{"formula": "calcium dioxide", "sg": "C2/c", "observed": "CaO2 (tetragonal, I4/mmm): refractive index 1.895 (at 589 nm)", "xc": "r2SCAN shifted to the HSE06 gap", "index of refraction for 589 nm light polarized perpendicular to the bc-plane": 1.66, "real part of the refractive index for E ∥ b at 589 nm": 1.74, "refractive index n_c at 589 nm": 1.88}
{"formula": "Ca3AlN3", "sg": "P6_3/m", "xc": "r2SCAN shifted to the HSE06 gap", "index of refraction at 589 nm for light polarized perpendicular to the c-axis": 2.70, "refractive index n_c at 589 nm": 2.36}
{"formula": "Cs2GaTiBr6", "sg": "Immm", "xc": "r2SCAN+U+rVV10 shifted to the HSE06 gap", "real part of the refractive index for E ∥ a at 589 nm": 2.19, "real part of the refractive index for E ∥ b at 589 nm": 2.18, "refractive index n_c at 589 nm": 2.17}
{"formula": "K3NaMo2O8", "sg": "C2/c", "xc": "r2SCAN shifted to the HSE06 gap", "refractive index at 589 nm for light polarized almost perpendicular to the bc plane": 1.79, "real part of the refractive index for E ∥ b at 589 nm": 1.80, "index of refraction at 589 nm for light polarized 6° from the c-axis": 1.82}
{"formula": "Cd4Te2SeS", "sg": "I-42m", "xc": "r2SCAN+rVV10 shifted to the HSE06 gap", "index of refraction at 589 nm for light polarized perpendicular to the c-axis": 2.74, "refractive index n_c at 589 nm": 2.80}
{"formula": "Tl2BaNb2O7", "sg": "C2/m", "xc": "r2SCAN+rVV10 shifted to the HSE06 gap", "index of refraction at 589 nm along a principal axis tilted 36° from a": 2.32, "real part of the refractive index for E ∥ b at 589 nm": 2.39, "index of refraction at 589 nm for light polarized 26° from the c-axis": 2.50}
{"formula": "Ba6RhAs2I3", "sg": "C2/m", "xc": "r2SCAN+rVV10 shifted to the HSE06 gap", "RI (λ = 589 nm, ⊥ ab plane)": 3.34, "real part of the refractive index for E ∥ a at 589 nm": 3.74, "real part of the refractive index for E ∥ b at 589 nm": 3.76}
{"formula": "rubidium tetrabromopalladate(II)", "sg": "P4/mmm", "xc": "r2SCAN+rVV10 shifted to the HSE06 gap", "index of refraction at 589 nm for light polarized perpendicular to the c-axis": 1.95, "refractive index n_c at 589 nm": 1.65}
{"formula": "Ti(SeO3)2", "sg": "R3", "xc": "r2SCAN+rVV10 shifted to the HSE06 gap", "index of refraction at 589 nm for light polarized perpendicular to the c-axis": 2.17, "refractive index n_c at 589 nm": 1.96}
{"formula": "SrAlH4I", "sg": "C2/m", "xc": "r2SCAN shifted to the HSE06 gap", "index of refraction at 589 nm along a principal axis tilted 27° from a": 1.92, "real part of the refractive index for E ∥ b at 589 nm": 1.94, "index of refraction at 589 nm for light polarized 27° from the c-axis": 1.95}
{"formula": "KNaReCl6", "sg": "P-31c", "xc": "r2SCAN+rVV10 shifted to the HSE06 gap", "index of refraction at 589 nm for light polarized perpendicular to the c-axis": 1.81, "refractive index n_c at 589 nm": 1.80}
{"formula": "CsBiGeI6", "sg": "P312", "xc": "r2SCAN shifted to the HSE06 gap + spin-orbit coupling", "index of refraction at 589 nm for light polarized perpendicular to the c-axis": 2.84, "refractive index n_c at 589 nm": 2.54}
{"formula": "LiMnInF6", "sg": "P4_2nm", "xc": "r2SCAN+U shifted to the HSE06 gap", "index of refraction at 589 nm for light polarized perpendicular to the c-axis": 1.48, "refractive index n_c at 589 nm": 1.51}
{"formula": "TiP3O9", "sg": "Cc", "xc": "r2SCAN+U shifted to the HSE06 gap", "real part of the refractive index for E ∥ b at 589 nm": 1.63, "refractive index approximately perpendicular to (001) at a wavelength of 589 nm": 1.64, "index of refraction at 589 nm along a principal axis tilted 3° from a": 1.65}
{"formula": "K2HfTiO5", "sg": "Cmc2_1", "xc": "r2SCAN shifted to the HSE06 gap", "real part of the refractive index for E ∥ a at 589 nm": 1.86, "real part of the refractive index for E ∥ b at 589 nm": 1.88, "refractive index n_c at 589 nm": 1.87}
{"formula": "Dy3CoAlS7", "sg": "P63", "xc": "r2SCAN shifted to the HSE06 gap", "index of refraction at 589 nm for light polarized perpendicular to the c-axis": 2.61, "refractive index n_c at 589 nm": 3.35}
{"formula": "Tb2SnS5", "sg": "Pbam", "xc": "r2SCAN shifted to the HSE06 gap", "real part of the refractive index for E ∥ a at 589 nm": 3.32, "real part of the refractive index for E ∥ b at 589 nm": 3.29, "refractive index n_c at 589 nm": 3.10}
{"formula": "C18H30Ni2O24Zn", "sg": "C2", "xc": "r2SCAN+U+rVV10 shifted to the HSE06 gap", "index of refraction at 589 nm for light polarized 13° from the c-axis": 1.52, "index of refraction at 589 nm along a principal axis tilted 34° from a": 1.80, "real part of the refractive index for E ∥ b at 589 nm": 1.83}
{"formula": "Rb3Tb2DyTe6", "sg": "C2/m", "xc": "r2SCAN+rVV10 shifted to the HSE06 gap", "RI (λ = 589 nm, ⊥ ab plane)": 2.57, "real part of the refractive index for E ∥ a at 589 nm": 2.84, "real part of the refractive index for E ∥ b at 589 nm": 2.84}
{"formula": "KGaPu2Cl8", "sg": "P2/m", "xc": "r2SCAN+rVV10 shifted to the HSE06 gap", "index of refraction at 589 nm along a principal axis tilted 38° from a": 1.87, "real part of the refractive index for E ∥ b at 589 nm": 1.89, "index of refraction at 589 nm for light polarized 39° from the c-axis": 1.89}
{"formula": "KH3Se2O8", "sg": "P2_1/c", "xc": "r2SCAN shifted to the HSE06 gap", "index of refraction at 589 nm for light polarized 7° from the c-axis": 1.57, "real part of the refractive index for E ∥ b at 589 nm": 1.62, "refractive index at 589 nm for light polarized almost perpendicular to the bc plane": 1.64}
{"formula": "CsDyGeBr6", "sg": "P312", "xc": "r2SCAN+rVV10 shifted to the HSE06 gap", "index of refraction at 589 nm for light polarized perpendicular to the c-axis": 1.96, "refractive index n_c at 589 nm": 1.91}
{"formula": "Na3La2PuSe6", "sg": "C2/m", "xc": "r2SCAN+rVV10 shifted to the HSE06 gap", "refractive index approximately perpendicular to (001) at a wavelength of 589 nm": 2.20, "real part of the refractive index for E ∥ b at 589 nm": 2.37, "index of refraction at 589 nm along a principal axis tilted 3° from a": 2.38}
{"formula": "CuP4Se3Cl", "sg": "P2_1/c", "xc": "r2SCAN+rVV10 shifted to the HSE06 gap", "index of refraction at 589 nm for light polarized 7° from the c-axis": 2.67, "real part of the refractive index for E ∥ b at 589 nm": 2.67, "refractive index at 589 nm for light polarized almost perpendicular to the bc plane": 2.98}